compound  method  share of the positive part of the expansion at 300 K that modes with a negative Grüneisen parameter cancel, by r2SCAN [%]  thermal pressure coefficient with every mode excited by r2SCAN [MPa/K]
double perovskite Cs2AgInF6  r²SCAN  1  3.04